First-principles data

Crystal & System & Method & Remark & Base-10 logarithm of the defect diffusivity in cm²/s at 100 °C in the +1 charge state & Base-10 logarithm of the defect diffusivity in cm²/s at 200 °C in the +1 charge state & Base-10 logarithm of the defect diffusivity in cm²/s at 300 °C in the +1 charge state & Base-10 logarithm of the defect diffusivity in cm²/s at 400 °C in the +1 charge state \\
\hline
hydrogen interstitial in a-InGaZnO4 & 168-atom cell, configuration 8 & HISS + transition-state theory with r2SCAN prefactors & a learned potential made the glass; the activation energy is too high, to judge by measurements; corrected for the glass's own relaxation & -19.9 & -16.1 & -13.6 & -11.9 \\